Ir1 Pt2 Rh2 (space group No. 71)
functional: r²SCAN
ε2 at 0.5 eV excluding the intraband (Drude) term: 296
ε2 at 0.75 eV excluding the intraband (Drude) term: 126
ε2 at 1 eV excluding the intraband (Drude) term: 70
ε2 at 1.25 eV excluding the intraband (Drude) term: 49
ε2 at 1.5 eV excluding the intraband (Drude) term: 39
ε2 at 2 eV excluding the intraband (Drude) term: 28

Au1 Sc2 Se1 (space group No. 63)
functional: r²SCAN
N(EF) with SOC: 0.48 per eV per atom

F8 Fe2 Mn1 (space group No. 121)
functional: r2SCAN+U shifted to the HSE06 gap
static refractive index n(0): 1.67
electronic dielectric constant: 2.80
refractive index at a wavelength of 589 nm: 1.72
optical birefringence (λ → ∞): 0.032
Δn at 589 nm: 0.039
Vd: 19

Cu1 F8 Hg2 Na1 (space group No. 65)
functional: r²SCAN
E_above_hull: 33 meV/atom
cohesive energy per atom: 2.93 eV per atom
density: 6.14 g/cm3
formation enthalpy with spin-orbit coupling: -1.842 eV per atom

Cs2 Se2 Te1 V1 (space group No. 12)
functional: r²SCAN
Curie–Weiss temperature: -277 K

Fe1 La1 Ni4 (space group No. 187)
functional: r²SCAN
reflectivity (450 nm): 59 %
reflectivity (550 nm): 61 %
reflectivity (633 nm): 64 %
reflectivity (650 nm): 64 %

AuInSb2 (space group P2/m)
functional: r2SCAN+rVV10
small-sphere absorption in water over the 400–700 nm range: 9.2 μm²/μm³
small-sphere absorption in water over the 700–1350 nm range: 2.2 μm²/μm³

Ca1 Mn1 N4 Zr2 (space group No. 63)
functional: r²SCAN
electric field gradient Vzz at Ca: 2.62 ×10²¹ V/m²
Ca quadrupolar asymmetry parameter ηQ: 0.55
magnitude of CQ(Ca): 2.59 MHz
highest-frequency Ca NQR line: 0.537 MHz
electric field gradient Vzz at Mn: 1.25 ×10²¹ V/m²
Mn quadrupolar asymmetry parameter ηQ: 0.63

TiTaS4 (space group C2/m)
functional: r2SCAN+rVV10
calculated band gap: 0.00 eV

LiCmP4O12 (space group No. 15)
functional: r²SCAN
net magnetisation: 7 μB per formula unit
magnetization: 0.36 T

SrTa3Se6 (space group P63/mcm)
functional: r2SCAN+rVV10
Re εr at 633 nm wavelength: 13
imaginary permittivity ε″ at 633 nm: 4.8

Rb2Cd2Se2S (space group C2/m)
functional: r2SCAN+rVV10
formation energy from the elements: -1.07 eV per atom